We ran HSE06 on an O vacancy decorated with 2 H near the interface of Al2O3 on an Ga-terminated GaAs(001) substrate (0.1 Å into the amorphous Al2O3 from interface 1, the upper cation-terminated (001) face of GaAs against Al2O3) (remark: one site in one model; the passivant doesn't stay bonded at the defect; includes a wider rearrangement of the stack; this method missed its lab check) and found that its thermodynamic charge-state transition energy (+4/+2) from the valence band top of GaAs is 0.37 eV.